Computed values

formula, space group, system, functional, remark, result
trigonal ordered AlAs₀.₅Sb₀.₅, P3m1, +2% biaxial strain in the (0001) plane, PET-OMAD-S (machine-learned potential), without LO-TO splitting, highest zone-center phonon 338 cm⁻¹
tetragonal Pb₃Mg₂As₃, P4mm, -, DFT-PBE, -, theoretical band gap 0.00 eV